Calculated properties

ordered MgP₀.₅Sb₁.₅ (space group No. 36); PET-MAD-S 1.6 (machine-learned potential); heat of formation -0.09 eV per atom
LaBi (space group Pm-3m); MACE-MPA-0 (machine-learned potential); heat of formation -0.85 eV per atom; vs observed: LaBi (NaCl type, Fm-3m): formation enthalpy = -53 kcal/mol, or -1.15 eV/atom
ordered CuSn₀.₅Si₀.₅P₂ (space group No. 82); r²SCAN; heat of formation -0.11 eV per atom
tantalum tungsten zirconium sulfide TaWZr₂S₈ (space group No. 156); HSE06+D3(BJ); heat of formation -1.32 eV per atom
intermetallic Au₃AgIn₃Bi₂ (space group No. 20); BLYP (remark: doubtful: it includes the strain energy of another functional's geometry); heat of formation 0.01 eV per atom
ScHf5N4 (space group C2/m); PBEsol; heat of formation -1.63 eV per atom
LaMgAl4 (space group F-43m); HSE06; heat of formation -0.24 eV per atom
potassium palladium mercury chloride K₂PdHg₂Cl₈ (space group No. 12); r²SCAN (remark: doubtful: it includes the strain energy of another functional's geometry); heat of formation -1.25 eV per atom
cadmium tin mercury telluride Cd₂Sn₂HgTe₅ (space group No. 2), P-1 order with 44% unlike pairs; HSE06 (remark: doubtful: it includes the strain energy of another functional's geometry); heat of formation -0.28 eV per atom
NaCl-type YC; HSE06; heat of formation 0.09 eV per atom
strontium scandium antimonide SrScSb (space group No. 139); LAK (remark: doubtful: it includes the strain energy of another functional's geometry); heat of formation -0.82 eV per atom
copper silicide Cu₈Si (space group No. 139); r²SCAN; heat of formation -0.03 eV per atom
V4WC4P (space group R-3m); PBEsol; heat of formation -0.44 eV per atom
intermetallic AgAu₂Sn₄ (space group No. 166); HSE06 (remark: doubtful: it includes the strain energy of another functional's geometry); heat of formation -0.05 eV per atom
HfSn3S6Se2 (space group P3m1); HSE06 (remark: doubtful: it includes the strain energy of another functional's geometry); heat of formation -0.72 eV per atom
Cu₂SiTe₃ (space group No. 9); PBEsol; heat of formation -0.05 eV per atom